Mn at the Σ13 (320)[001] symmetric tilt grain boundary in fcc Cu, substituting for Cu, 1.45 solute atoms per nm² by DFT (r2SCAN) → minimum Mn-Cu distance 2.69 angstrom, Mn solute Bader net charge 0.78 e, additional expansion perpendicular to the boundary plane vs. the clean boundary 0.05 angstrom, Mn solute magnetic moment 4.15 μ_B